Calculations on a (11-20) slab of RhCu (P-6m2) (5.3 Å film) with LDA yield a D(E) averaged from about 0.2 eV below to about 0.2 eV above EF of 1.729 states/eV per atom.